Simulation summary

Formula, Symmetry, System, Functional, Lattice thermal conductivity along the most conductive direction at 300 K from the Boltzmann transport equation with PBEsol [W/m·K], PBEsol-BTE mean phonon thermal conductivity at 300 K neglecting phonon-isotope scattering [W/m·K], "Proportion of heat-carrying phonon scattering caused by 4-phonon interactions at 300 K (Peierls-Boltzmann equation, DFT-PBEsol) [%]", "Phonon mean free path at 50% cumulative lattice thermal conductivity at 300 K (BTE, PBEsol) [nm]", "κL along a at 300 K (PBEsol, phonon BTE) [W/m·K]", "κL along b at 300 K (BTE, PBEsol) [W/m·K]"
La3Ga5HfO14, P321, temperature: 300, DFT (PBEsol), 1.46, 1.22, 19.3, 4.5, 1.09, 1.09
magnesium tetraboride, "Pnma, No. 62", temperature: 300, DFT (PBEsol), 17.09, 15.36, 10.0, 33.1, 12.38, 17.09
pyrite-type MgSe2, "Pa-3, No. 205", temperature: 300, DFT (PBEsol), 5.61, 6.04, 13.5, 27.3, 5.61, 5.61
MgO2, Pa-3, temperature: 300, DFT (PBEsol), 35.27, 37.23, 7.6, 34.8, 35.27, 35.27